Computed values

Crystal, Space group, Method, Result
ZnTi3N2, P63/mmc, r2SCAN meta-GGA, atomic volume 11.9 Å3/atom
KCuFe2O4 (potassium copper iron oxide), No. 187, r2SCAN+U, bulk modulus 134 GPa
AgSnSbSe3, No. 156, r2SCAN+rVV10, bulk modulus 57 GPa
VWO4 (vanadium tungsten oxide), No. 30, r2SCAN+U, D_calc 7.64 g/cm³; decomposition energy (negative if stable) 45 meV atom⁻¹